Computed values

Compound & Symmetry & Theory & Volume per atom [Å3/atom] \\
\hline
MgCuO2 & Cm, monoclinic & PBE & 12 \\